Sn8Si7C in R3m; MACE-MPA-0 (machine-learned potential); volume: 25.9 Å3/atom
Ba2In7Sn in P-4m2, at a pressure of 2 GPa; PET-OMat-S (machine-learned potential); volume: 30.0 Å3/atom
ordered In0.75Ga0.25S in Cm, (100) biaxial strain, ε = -1%; PET-OMat-S+D3(BJ) (machine-learned potential); volume: 24.7 Å3/atom
Li2TlAsS4 in I-42m; PET-OMat-S (machine-learned potential); volume: 23.3 Å3/atom